Computed values

Ti_Ga in 3C-GaP (charge -1, spin 1, about Td symmetry, nucleus: P with 4 Ga at 2.35 to 2.36 Å, 5.97 Å from the atom with the most spin, mean of 12 alike) was studied in PBEsol on HSE06 geometries (remark: the isotropic part lacks core polarization; in a test radical the isotropic part was over 25% off the all-electron value), where its isotropic component of the phosphorus-31 hyperfine tensor equals 4.42 MHz and its ³¹P dipolar HFC A_dip (A∥ = A_iso + 2A_dip) equals 0.43 MHz.